Calculated properties

Crystal & System & Functional & Remark & Gibbs energy barrier at 25 °C (largest rise from the reactants or any minimum reached first) [kJ/mol] \\
\hline
aqueous oxidation of the Si-Si bond of SiH2(OH)-Si(SiH3)(GeH3)2 (a cluster model of SiGe) by peracetic acid & 3 further explicit waters, etchant at 1 mol/L, an alternative to the lowest path found, one-step oxidation & r2SCAN-D4/SMD//B3LYP-D4 & this method missed its lab check & 54.1 \\